Computed values

Compound & Symmetry & Case & Theory & Result & measured \\
\hline
CdBr₂ & Pa-3, cubic & - & r²SCAN+rVV10 & formation energy -0.96 eV per atom & CdBr2 (R-3m): formation enthalpy -314.8 kJ/mol (298 K) \\
RuVO4 & I41md & - & r²SCAN+U & bulk modulus 264 GPa & - \\
Pd3Si & Pnma & - & r2SCAN & bulk modulus 175 GPa & - \\
Sc₂MoMn₆ & I4₁/amd, tetragonal & double counting: fixed, bands: r2scan, kelvin: 600 & r²SCAN+DMFT at 600 K with a fixed double counting, paramagnetic & paramagnet's gap by DMFT 0.0 eV; largest instantaneous local moment along one axis by DMFT 2.57 μB & - \\
Li₂Cu₂O₃ & P-1, triclinic & - & r2SCAN & density 4.65 g/cm³; energy above competing phases 28 meV/atom; cohesive energy 4.08 eV/atom & - \\
LiLa₃HfTiO₉ & P-1, triclinic & - & r2SCAN & volume 12.8 Å³ per atom & - \\
perovskite BaZrS₃ & Pnma, orthorhombic & - & r2SCAN & density 4.29 g/cm³; energy above competing phases -26 meV/atom; cohesive energy 5.46 eV/atom & - \\
AgHg2Si2F13 & P-1 & - & HSEsol & calculated least direct gap 3.22 eV; calculated band gap with spin-orbit coupling 3.15 eV; density 4.93 g/cm³; energy above competing phases 29 meV/atom & - \\
Fe₂MoO₆ & Cm, monoclinic & - & r²SCAN+U & calculated band gap 2.36 eV & - \\
ScSb₃S₆ & Pbam, orthorhombic & - & r²SCAN+rVV10 & density 4.26 g/cm³; energy above competing phases 16 meV/atom; cohesive energy 3.88 eV/atom & - \\
V9TlSn2 & P-3c1 & - & r2SCAN & bulk modulus 114 GPa & - \\
half-Heusler YPdSb & F-43m & - & r2SCAN & formation energy -1.24 eV per atom & - \\
Mn4Fe5 & I4/mmm & - & r2SCAN & net magnetic moment 0.00 μB per atom & - \\
FeRu₂RhAl₅ & Cmcm, orthorhombic & - & r2SCAN & density 6.87 g/cm³; energy above competing phases 62 meV/atom; cohesive energy 5.24 eV/atom; states at Fermi level 0.28 per eV per atom & - \\
CoZn2Si & P1 & - & r2SCAN & density 7.31 g/cm³; energy above competing phases 49 meV/atom; cohesive energy 3.27 eV/atom; states at Fermi level 0.22 per eV per atom & - \\
Mn₂Fe₃F₁₃ & Cmmm, orthorhombic & - & r²SCAN+U & bulk modulus 81 GPa & - \\
GeSeS & I4₁/acd, tetragonal & - & r²SCAN+rVV10 & formation energy -0.34 eV per atom & - \\
chalcopyrite MgSiN2 & I-42d & - & HSE06 & calculated band gap 4.74 eV & MgSiN2 (Pna21): band gap 5.6 eV (X-ray emission and absorption) \\
Cu₃HfO₅ & P-1, triclinic & - & r²SCAN+U & largest atomic moment 0.65 μB; magnetisation 0.00 T; lead of parallel spins over the best other order -30 meV per magnetic atom & - \\
half-Heusler LiCaAs & F-43m & (110) surface & r2SCAN & ionization potential 4.11 eV & - \\
CaSiO₃ & Imma, orthorhombic & (130)-oriented surface, a different cut & r2SCAN & surface energy 1.03 J/m² & - \\
Nb3Rh2As2 & I4/mmm & - & r²SCAN+rVV10 & net magnetic moment 0.00 μB per atom & - \\
CuPtS₂ & P6₂22, hexagonal & - & r²SCAN+rVV10 & net magnetic moment 0.00 μB per atom & - \\
CmPS3 & P21/c & - & r²SCAN+rVV10 & density 5.58 g/cm³; energy above competing phases 100 meV/atom; cohesive energy 4.60 eV/atom & - \\